| Crystal | System | Functional | r(Si-Si), bond formed, in the product geometry [Å] | I–Si distance for the bond formed in the reaction, in the product [Å] |
|---|---|---|---|---|
| otherwise H-passivated Si(001)-2×1 surface | reaction SiH2I2(g) → SiH2I* + I* (dissociative adsorption) at neighbouring atoms of two dimers in one row (bare Si and bare Si), A = 2.36 nm² per surface cell | r²SCAN+rVV10 | 2.35 | 2.49 |